Calculated properties

| crystal | case | method | remark | result |
|---|---|---|---|---|
| Ru(0001) with O adatoms occupying 25% of the hcp hollow sites in a (2×2) array | reaction Hf(NMe2)4 → Hf(NMe2)3* + NMe2* (Hf(NMe2)4 = tetrakis(dimethylamido)hafnium), 1.01 nm² supercell | r2SCAN+rVV10 | this method missed its lab check on barriers; an approximate top, which may be no true saddle; crowded by its periodic images; the saddle may be that of another motion | surface reaction barrier starting from the adsorbed state 0.29 eV |
| amorphous HfO2 with 6.7 F per nm² | reaction [C6H6N]H* + Ru(EtCp)2 → [C6H6N]Ru(EtCp)* + EtCpH (Ru(EtCp)2 = bis(ethylcyclopentadienyl)ruthenium) at a full inhibitor layer of aniline (bound by aniline → aniline*; 3.3 per nm²), 1.19 nm² cell, gas at 10 Pa | transition-state theory on HSE06-D3(BJ)//r2SCAN+rVV10 | not checked against measurements; a higher saddle may lie on the way; a spectator ligand has slipped on or left its metal; one patch of a glass that a learned potential made; the slab has a lower form; with estimated vibrations | log10(r<sub>net</sub> / s⁻¹) per site at 150 °C, competing reactions neglected -47.5; log10(r<sub>net</sub> / s⁻¹) per site at 250 °C, competing reactions neglected -38.6; log10(r<sub>net</sub> / s⁻¹) per site at 350 °C, competing reactions neglected -32.6 |
| amorphous MoO<sub>3</sub> with 4.1 × 10¹⁴ OH/cm² (model of Mo native oxide) | MoO2Cl2 adsorbed on a full inhibitor layer of bis(dimethylamino)dimethylsilane (bound by SiMe2(NMe2)2 + H* → SiC4H12N* + C2H7N; 2.0 per nm²), less one molecule per cell,, 1.46 nm² supercell | transition-state theory on rev-vdW-DF2//r2SCAN+rVV10 | not checked against measurements; one patch of a glass that a learned potential made; with estimated vibrations | log10 of the first-order rate constant for molecular desorption in s⁻¹ at 250 °C 12.3 |
| clean Cu(111) surface | reaction HfCp2Me2 → HfC11H13* + CH3* (HfCp2Me2 = bis(cyclopentadienyl)dimethylhafnium) at a full inhibitor layer of acetylacetone (enol) (bound by Hacac → C5H7O2* + ½ H2; 2.7 per nm²), less one molecule per cell,, in-plane cell area 1.48 nm², pressure of the gas 10 Pa | transition-state theory on r2SCAN+rVV10 | not checked against measurements; a lower path may exist; from a constrained structure, not a true saddle; the inhibitors move aside, over an unknown barrier; with estimated vibrations | Arrhenius E<sub>a</sub> of the reaction from the adsorbed state at 250 °C 0.94 eV; log10 A (s⁻¹), reaction from the adsorbed state, 250 °C 12.0; log k (base 10, k in s⁻¹) for the surface reaction from the adsorbed state at 250 °C 3.0; common logarithm of the rate coefficient for the reverse process (per second) at 250 °C 6.1; base-10 logarithm of the per-site forward rate in s⁻¹ at 250 °C, assuming no reverse reaction -1.9 |
| pristine (100) surface of TiN | reaction RuO4 → RuO3* + O* at a full inhibitor layer of benzaldehyde (bound by benzaldehyde → benzaldehyde*; 2.2 per nm²), less one molecule per cell,, in-plane cell area 1.78 nm², pressure of the gas 10 Pa | transition-state theory on rev-vdW-DF2//r2SCAN+rVV10 | not checked against measurements; from a constrained structure, not a true saddle; its electronic state is in doubt; other bonds change too; with estimated vibrations | log10(r<sub>net</sub> / s⁻¹) per site at 150 °C, competing reactions neglected 4.3; log10(r<sub>net</sub> / s⁻¹) per site at 250 °C, competing reactions neglected 4.3; log10(r<sub>net</sub> / s⁻¹) per site at 350 °C, competing reactions neglected 4.2 |
| bare Mo(110) | reaction C8H20NSi* + H2 → SiMe2(nBu)(NMe2) + H* at a full inhibitor layer of butyl(dimethylamino)dimethylsilane (bound by SiMe2(nBu)(NMe2) → SiC8H20N* + ½ H2; 2.0 per nm²), 1.54 nm² cell | RPBE//r2SCAN+rVV10 | r2SCAN+rVV10 missed its lab check on layers' densities and losses; a barrierless path may exist; a higher saddle may lie on the way | saddle-point energy relative to the isolated reactants 0.25 eV; greatest barrier out of a local minimum on the reaction path 1.25 eV |
| hydroxylated monoclinic ZrO2(-111), with 4.5 bridging OH per nm², carrying the product of Ru(C6H6)(chd) → Ru(C6H6)* + chd | reaction Ru(C6H6)* + H2 → RuH(C6H6·H)*, 1.33 nm² cell | ωB97M-V//r2SCAN+rVV10 | not checked against measurements; the path runs on past a lower product | adsorbed-product state energy with respect to the isolated reactants -0.08 eV |
| amorphous Si3N4 with 4.3 NH2 and 4.3 NH per nm² | HfCl4 adsorbed on a full inhibitor layer of phenol (bound by phenol → C6H5O* + H*; 1.7 per nm²), 1.16 nm² cell, gas at 10 Pa | transition-state theory on r2SCAN+rVV10 | not checked against measurements; one patch of a glass that a learned potential made; the slab has a lower form; with estimated vibrations | log10(θ) at adsorption-desorption equilibrium for the intact molecule, 250 °C, reactions ignored 0.0 |
| silicon (100)-(2×1) surface in which every dimer carries one NH<sub>2</sub> group and one hydrogen atom (NH<sub>2</sub> always on the same side of the row) | reaction Si-H* + HfCl4 → Si-HfCl3* + HCl, 1.18 nm² supercell | r2SCAN+rVV10 | this method missed its lab check on barriers | surface reaction barrier starting from the adsorbed state 2.34 eV; saddle-point energy relative to the isolated reactants 0.51 eV |
| a-SiO<sub>2</sub> with an OH site density of 4.1 sites/nm² | reaction O-[C3H9Si]* + Mn(iPr-amd)2 → O-Mn(iPr-amd)* + [C3H9Si]iPr-amd (Mn(iPr-amd)2 = bis(N,N'-diisopropylacetamidinato)manganese) at a full inhibitor layer of (dimethylamino)trimethylsilane (bound by SiMe3(NMe2) + H* → SiC3H9* + C2H7N; 2.8 per nm²), 1.45 nm² supercell | ωB97M-V//r2SCAN+rVV10 | not checked against measurements; one patch of a glass that a learned potential made; the slab has a lower form | adsorbed-product state energy with respect to the isolated reactants 0.67 eV; reaction energy from the separated reactants to the separated products 0.56 eV |
| clean W(110) surface | reaction C8H20NSi* → CH2* + C7H18NSi* at a full inhibitor layer of (tert-butyl)(dimethylamino)dimethylsilane (bound by SiMe2(tBu)(NMe2) → SiC8H20N* + ½ H2; 2.0 per nm²), 1.48 nm² supercell | transition-state theory on optB88-vdW//r2SCAN+rVV10 | r2SCAN+rVV10 missed its lab check on layers' densities and losses; the products may lie far above their lowest places; with estimated vibrations | common logarithm of the rate coefficient for the reverse process (per second) at 250 °C 8.7 |
| hydroxylated hexagonal La2O3(0001), with 10.0 OH per nm² | tricarbonyl(trimethylenemethane)ruthenium adsorbed on a full inhibitor layer of butanethiol (bound by BuSH + OH* → C4H9S* + H2O; 5.8 per nm²), 1.20 nm² cell | HSE06-D3(BJ)//r2SCAN+rVV10 | not checked against measurements; the slab has a lower form; the surface has many forms, and lower ones may exist | energy of molecular adsorption, with negative values meaning bound -0.32 eV |
| clean Rh(111) surface | reaction Ru(tmm)(CO)3 → C7H5O3Ru* + H* (by C-H scission; Ru(tmm)(CO)3 = tricarbonyl(trimethylenemethane)ruthenium) at a full inhibitor layer of (dimethylamino)trimethylsilane (bound by SiMe3(NMe2) → SiC5H14N* + ½ H2; 2.0 per nm²), less one molecule per cell,, 0.99 nm² supercell | r2SCAN+rVV10 | r2SCAN+rVV10's magnetism here may be an artefact | Bader net atomic charge of the reacting Rh at the saddle point 0.06 e; Bader net atomic charge of the reacting C at the saddle point -0.23 e; Bader net atomic charge of the reacting H at the saddle point 0.02 e |
| amorphous Al2O3 with 7.2 OH per nm² | reaction [C7H5O2]* + MoCl5 → Cl* + [C7H5O2]MoCl4* at a full inhibitor layer of benzoic acid (bound by PhCOOH + OH* → C7H5O2* + H2O; 4.5 per nm²), 1.11 nm² cell, gas at 10 Pa | transition-state theory on r2SCAN+rVV10 | not checked against measurements; from a constrained structure, not a true saddle; one patch of a glass that a learned potential made; the slab has a lower form; with estimated vibrations | Arrhenius E<sub>a</sub> of the reaction from the adsorbed state at 400 °C 3.90 eV; log10 A (s⁻¹), reaction from the adsorbed state, 400 °C 10.3; log k (base 10, k in s⁻¹) for the surface reaction from the adsorbed state at 400 °C -18.8; log10 of the reaction probability per surface collision at 400 °C -32.5 |
| H-passivated Ge(100)-2×1 with each dimer atom bonded to one H | reaction PH2(tBu) → PH(tBu)* + H* (PH2(tBu) = (tert-butyl)phosphine), in-plane cell area 1.28 nm², pressure of the gas 10 Pa | transition-state theory on r2SCAN+rVV10 | this method missed its lab check on sticking probabilities; the product can fall back, so it assumes a further step that takes 1 s | log10(r<sub>net</sub> / s⁻¹) per site at 150 °C, competing reactions neglected -9.8; log10(r<sub>net</sub> / s⁻¹) per site at 250 °C, competing reactions neglected -10.3; log10(r<sub>net</sub> / s⁻¹) per site at 350 °C, competing reactions neglected -10.8; log10(r<sub>net</sub> / s⁻¹) per site at 450 °C, competing reactions neglected -11.1 |